Calculated properties

lanthanum nickel silicide (LaNi5Si3) (space group Cmcm, no. 63) by r2SCAN → imaginary part of the dielectric constant due to interband transitions at 0.5 eV 71, imaginary part of the dielectric constant due to interband transitions at 0.75 eV 46, imaginary part of the dielectric constant due to interband transitions at 1 eV 39, imaginary part of the dielectric constant due to interband transitions at 1.25 eV 29, imaginary part of the dielectric constant due to interband transitions at 1.5 eV 26, imaginary part of the dielectric constant due to interband transitions at 2 eV 17
hafnium osmium hydride (Hf2OsH2) (space group I4/mmm, no. 139) by r2SCAN → imaginary part of the dielectric constant due to interband transitions at 0.5 eV 39, imaginary part of the dielectric constant due to interband transitions at 0.75 eV 27, imaginary part of the dielectric constant due to interband transitions at 1 eV 17, imaginary part of the dielectric constant due to interband transitions at 1.25 eV 8.9, imaginary part of the dielectric constant due to interband transitions at 1.5 eV 9.0, imaginary part of the dielectric constant due to interband transitions at 2 eV 13
Cu3Zn2Ga intermetallic (space group Cmmm, no. 65) by r2SCAN → imaginary part of the dielectric constant due to interband transitions at 3 eV 14, imaginary part of the dielectric constant due to interband transitions at 5 eV 5.9
Ba2Ag4Au3In intermetallic (space group P-4m2, no. 115) by r2SCAN → imaginary part of the dielectric constant due to interband transitions at 0.5 eV 82, imaginary part of the dielectric constant due to interband transitions at 0.75 eV 54, imaginary part of the dielectric constant due to interband transitions at 1 eV 41, imaginary part of the dielectric constant due to interband transitions at 1.25 eV 26, imaginary part of the dielectric constant due to interband transitions at 1.5 eV 19, imaginary part of the dielectric constant due to interband transitions at 2 eV 8.6
Pd8InGa2 intermetallic (space group C2/m, no. 12) by r2SCAN → imaginary part of the dielectric constant due to interband transitions at 0.5 eV 68, imaginary part of the dielectric constant due to interband transitions at 0.75 eV 39, imaginary part of the dielectric constant due to interband transitions at 1 eV 29, imaginary part of the dielectric constant due to interband transitions at 1.25 eV 27, imaginary part of the dielectric constant due to interband transitions at 1.5 eV 20, imaginary part of the dielectric constant due to interband transitions at 2 eV 16
Hf2ZrZn intermetallic (space group P4/mmm, no. 123) by r2SCAN → imaginary part of the dielectric constant due to interband transitions at 0.5 eV 38, imaginary part of the dielectric constant due to interband transitions at 0.75 eV 43, imaginary part of the dielectric constant due to interband transitions at 1 eV 36, imaginary part of the dielectric constant due to interband transitions at 1.25 eV 26, imaginary part of the dielectric constant due to interband transitions at 1.5 eV 26, imaginary part of the dielectric constant due to interband transitions at 2 eV 23
strontium silver indium germanide (Sr2Ag3In4Ge) (space group P-4m2, no. 115) by r2SCAN → imaginary part of the dielectric constant due to interband transitions at 3 eV 10, imaginary part of the dielectric constant due to interband transitions at 5 eV 4.0
ScTaFe2 intermetallic (space group Fm-3m, no. 225) by r2SCAN → imaginary part of the dielectric constant due to interband transitions at 3 eV 25, imaginary part of the dielectric constant due to interband transitions at 5 eV 14
SrRhAl4 intermetallic (space group Pmma, no. 51) by r2SCAN → imaginary part of the dielectric constant due to interband transitions at 0.5 eV 21, imaginary part of the dielectric constant due to interband transitions at 0.75 eV 12, imaginary part of the dielectric constant due to interband transitions at 1 eV 10, imaginary part of the dielectric constant due to interband transitions at 1.25 eV 13, imaginary part of the dielectric constant due to interband transitions at 1.5 eV 21, imaginary part of the dielectric constant due to interband transitions at 2 eV 26
cubic Laves phase Ni2Gd by r2SCAN → imaginary part of the dielectric constant due to interband transitions at 0.5 eV 52, imaginary part of the dielectric constant due to interband transitions at 0.75 eV 66, imaginary part of the dielectric constant due to interband transitions at 1 eV 54, imaginary part of the dielectric constant due to interband transitions at 1.25 eV 41, imaginary part of the dielectric constant due to interband transitions at 1.5 eV 39, imaginary part of the dielectric constant due to interband transitions at 2 eV 24
calcium yttrium zirconium nitride (Ca3YZr2N6) (space group C2/m, no. 12) by r2SCAN → imaginary part of the dielectric constant due to interband transitions at 0.5 eV 19, imaginary part of the dielectric constant due to interband transitions at 0.75 eV 9.5, imaginary part of the dielectric constant due to interband transitions at 1 eV 2.4, imaginary part of the dielectric constant due to interband transitions at 1.25 eV 1.4, imaginary part of the dielectric constant due to interband transitions at 1.5 eV 0.82, imaginary part of the dielectric constant due to interband transitions at 2 eV 4.3
zirconium rhodium zinc germanide (ZrRh4Zn2Ge) (space group P4/mmm, no. 123) by r2SCAN → imaginary part of the dielectric constant due to interband transitions at 3 eV 17, imaginary part of the dielectric constant due to interband transitions at 5 eV 11
AgZn4Al2 intermetallic (space group R-3m, no. 166) by r2SCAN → imaginary part of the dielectric constant due to interband transitions at 0.5 eV 152, imaginary part of the dielectric constant due to interband transitions at 0.75 eV 111, imaginary part of the dielectric constant due to interband transitions at 1 eV 73, imaginary part of the dielectric constant due to interband transitions at 1.25 eV 62, imaginary part of the dielectric constant due to interband transitions at 1.5 eV 41, imaginary part of the dielectric constant due to interband transitions at 2 eV 19
SrPd3Ag9 intermetallic (space group C2/m, no. 12) by r2SCAN → imaginary part of the dielectric constant due to interband transitions at 3 eV 7.7, imaginary part of the dielectric constant due to interband transitions at 5 eV 3.7
Ti3GeN (space group Cmcm, no. 63) by r2SCAN → imaginary part of the dielectric constant due to interband transitions at 3 eV 15, imaginary part of the dielectric constant due to interband transitions at 5 eV 10
Y2ZnTe (space group R-3m) by r²SCAN+rVV10 → imaginary part of the dielectric constant due to interband transitions at 0.5 eV 38, imaginary part of the dielectric constant due to interband transitions at 0.75 eV 19, imaginary part of the dielectric constant due to interband transitions at 1 eV 16, imaginary part of the dielectric constant due to interband transitions at 1.25 eV 10, imaginary part of the dielectric constant due to interband transitions at 1.5 eV 12, imaginary part of the dielectric constant due to interband transitions at 2 eV 8.3
Sc4GeCAs (space group I4mm, no. 107) by r2SCAN → imaginary part of the dielectric constant due to interband transitions at 0.5 eV 17, imaginary part of the dielectric constant due to interband transitions at 0.75 eV 16, imaginary part of the dielectric constant due to interband transitions at 1 eV 18, imaginary part of the dielectric constant due to interband transitions at 1.25 eV 13, imaginary part of the dielectric constant due to interband transitions at 1.5 eV 12, imaginary part of the dielectric constant due to interband transitions at 2 eV 14
Sc4COS2 (space group P2/m, no. 10) by r2SCAN → imaginary part of the dielectric constant due to interband transitions at 0.5 eV 20, imaginary part of the dielectric constant due to interband transitions at 0.75 eV 16, imaginary part of the dielectric constant due to interband transitions at 1 eV 8.3, imaginary part of the dielectric constant due to interband transitions at 1.25 eV 9.0, imaginary part of the dielectric constant due to interband transitions at 1.5 eV 6.0, imaginary part of the dielectric constant due to interband transitions at 2 eV 3.2
Ba2CuGa7 intermetallic (space group P-4m2, no. 115) by r2SCAN → imaginary part of the dielectric constant due to interband transitions at 3 eV 18, imaginary part of the dielectric constant due to interband transitions at 5 eV 6.5
Zn7In intermetallic (space group Fm-3m, no. 225) by r2SCAN → imaginary part of the dielectric constant due to interband transitions at 3 eV 10, imaginary part of the dielectric constant due to interband transitions at 5 eV 1.2
La2Au3Ga intermetallic (space group Pmm2, no. 25) by r2SCAN → imaginary part of the dielectric constant due to interband transitions at 3 eV 6.4, imaginary part of the dielectric constant due to interband transitions at 5 eV 7.1
Ca2RuPtN (space group P4/mmm) by r2SCAN → imaginary part of the dielectric constant due to interband transitions at 0.5 eV 24, imaginary part of the dielectric constant due to interband transitions at 0.75 eV 29, imaginary part of the dielectric constant due to interband transitions at 1 eV 33, imaginary part of the dielectric constant due to interband transitions at 1.25 eV 18, imaginary part of the dielectric constant due to interband transitions at 1.5 eV 14, imaginary part of the dielectric constant due to interband transitions at 2 eV 6.9
Pd3Au4Zn2 (space group Immm) by r2SCAN → imaginary part of the dielectric constant due to interband transitions at 0.5 eV 54, imaginary part of the dielectric constant due to interband transitions at 0.75 eV 28, imaginary part of the dielectric constant due to interband transitions at 1 eV 20, imaginary part of the dielectric constant due to interband transitions at 1.25 eV 17, imaginary part of the dielectric constant due to interband transitions at 1.5 eV 16, imaginary part of the dielectric constant due to interband transitions at 2 eV 13
PdAu5Zn6 intermetallic (space group Immm, no. 71) by r2SCAN → imaginary part of the dielectric constant due to interband transitions at 3 eV 9.3, imaginary part of the dielectric constant due to interband transitions at 5 eV 4.5